DFT results

According to r2SCAN+rVV10, Sn4SeS3 (Pm) has an electron m* (∥ b) of 0.20 m₀, an electron effective mass in a direction tilted 2 degrees from the a axis of 0.23 m₀ and an electron effective mass at 2° from the normal to the ab plane of 0.57 m₀.
According to r²SCAN, La2ScTiS6 (P21/c) has an electron effective mass at 11° from the normal to the ab plane of 1.8 m₀, an electron m* (∥ b) of 3.0 m₀ and an electron effective mass in a direction tilted 11 degrees from the a axis of 3.9 m₀.